* tetragonal Ta3V3N4 (space group P4mm): r²SCAN formation energy from the elements -1.08 eV per atom
* cubic AlCo2Ga (space group Fm-3m): PET-OMat-S (machine-learned potential) formation energy from the elements -0.44 eV per atom
* VMo3N4 (space group P-3m1): r²SCAN formation energy from the elements -0.69 eV per atom
* rhombohedral Sn7S2Se2Te3 (space group R-3m): r2SCAN+rVV10 (remark: doubtful: it includes the strain energy of another functional's geometry) formation energy from the elements -0.37 eV per atom
* tetragonal Au2NiGa (space group P4/mmm): GGA-PBEsol formation energy from the elements -0.13 eV per atom
* chalcopyrite silver indium sulfide: SevenNet-l3i5 (machine-learned potential) formation energy from the elements -0.44 eV per atom
* tetragonal V3Mo2Ru (space group P4/mmm): PET-OMAD-S (machine-learned potential) formation energy from the elements -0.21 eV per atom
* MnPtO4 (space group P-1): MS0 (remark: doubtful: it includes the strain energy of another functional's geometry) formation energy from the elements -1.25 eV per atom
* orthorhombic PdAu5 (space group Cmmm): GGA-PBEsol formation energy from the elements -0.06 eV per atom
* TaTi2Ni6Al3 (space group Immm): MS-B86bl (remark: doubtful: it includes the strain energy of another functional's geometry) formation energy from the elements -0.60 eV per atom
* rhombohedral GaAlO3 (space group R3c): HSE formation energy from the elements -2.57 eV per atom
* rhombohedral Ba2AgSb (space group R3m): GGA-PBEsol formation energy from the elements -0.55 eV per atom
* trigonal MgPd3Cu2 (space group P-3m1): PET-OMat-S (machine-learned potential) formation energy from the elements -0.38 eV per atom
* Au2Al2Se3Te (space group C2): r2SCAN+D3(BJ)-ATM (remark: doubtful: it includes the strain energy of another functional's geometry) formation energy from the elements -0.50 eV per atom
* tetragonal Mo2IrRu5Al4 (space group I4/mmm): DFT-LDA (remark: doubtful: it includes the strain energy of another functional's geometry) formation energy from the elements -0.51 eV per atom
* orthorhombic KLi2Bi (space group Pmmn): MACE-MPA-0+D3(BJ) (machine-learned potential) formation energy from the elements -0.49 eV per atom
* pyrite-type cadmium peroxide: r2SCAN+rVV10 formation energy from the elements -0.72 eV per atom
* trigonal RbPbIrH6 (space group P3m1): RPA@r2SCAN formation energy from the elements -0.09 eV per atom
* tetragonal Mn2AlSi (space group I4mm): r2SCAN+rVV10 (remark: doubtful: it includes the strain energy of another functional's geometry) formation energy from the elements -0.06 eV per atom
* monoclinic HgZn3Se2Te2 (space group Pm): GGA-PBEsol formation energy from the elements -0.42 eV per atom
* monoclinic MgZn4O5 (space group C2/m): GGA-PBEsol formation energy from the elements -1.64 eV per atom
* tetragonal Sr2PtH4 (space group I4/mmm): optB88-vdW formation energy from the elements -0.70 eV per atom
* tetragonal LaHf2Ga2 (space group I4/mmm): r2SCAN+rVV10 formation energy from the elements -0.42 eV per atom
* cubic Ba3ZnO (space group Pm-3m): MACE-MPA-0 (machine-learned potential) formation energy from the elements -1.05 eV per atom
* monoclinic calcium nitride (Ca3N2) (space group C2/m): r²SCAN formation energy from the elements -0.91 eV per atom [experiment: Ca3N2 (Ia-3): formation enthalpy -105 kcal/mol, or -0.911 eV/atom (298 K)]
* orthorhombic AuAgCu (space group Imm2): HSE formation energy from the elements -0.02 eV per atom
* rhombohedral BaLuTe2 (space group R-3m): HSE (remark: doubtful: it includes the strain energy of another functional's geometry) formation energy from the elements -1.65 eV per atom
* rhombohedral HgCd4Se2Te3 (space group R3m): HSE formation energy from the elements -0.58 eV per atom
* monoclinic Sc2AlInO6 (space group P2_1/c): r2SCAN+D3(BJ) formation energy from the elements -3.18 eV per atom
* Ga5Al3Sb2As6 (space group Amm2): PET-OMAD-S (machine-learned potential) formation energy from the elements -0.28 eV per atom
* Mn3VSe8 (space group P-3m1): r2SCAN+rVV10 formation energy from the elements -0.74 eV per atom
* orthorhombic Sc2NiAs (space group Amm2): HSE formation energy from the elements -1.05 eV per atom